Computed values

According to binary-encounter-Bethe (BEB) theory on G0W0 levels//ωB97X-D3(BJ), gaseous Ga(NMe2)2 (name: bis(dimethylamido)gallium) (remark: not checked against measurements) has an electron-impact total ionization cross section (TICS) at 8 eV of 0.0739 Å², an electron-impact total ionization cross section (TICS) at 10 eV of 0.882 Å², an electron-impact total ionization cross section (TICS) at 12 eV of 1.85 Å², an electron-impact total ionization cross section (TICS) at 15 eV of 3.81 Å², an electron-impact total ionization cross section (TICS) at 20 eV of 8.31 Å² and an electron-impact total ionization cross section (TICS) at 30 eV of 14.7 Å².
At the binary-encounter-Bethe (BEB) theory on G0W0 levels//ωB97X-D3(BJ) level, gaseous Mo(CO)5(thf) (name: pentacarbonyl(tetrahydrofuran)molybdenum) (remark: not checked against measurements) shows an electron-impact total ionization cross section (TICS) at 8 eV of 0.309 Å², an electron-impact total ionization cross section (TICS) at 10 eV of 1.53 Å², an electron-impact total ionization cross section (TICS) at 12 eV of 2.69 Å², an electron-impact total ionization cross section (TICS) at 15 eV of 4.90 Å², an electron-impact total ionization cross section (TICS) at 20 eV of 11.5 Å² and an electron-impact total ionization cross section (TICS) at 30 eV of 22.0 Å².